Simulation summary

Task: estimate the HSE06@PBE result for AlAs3In2(010) in Imm2 (18.9 Å film).
Answer: theoretical direct band gap 1.333 eV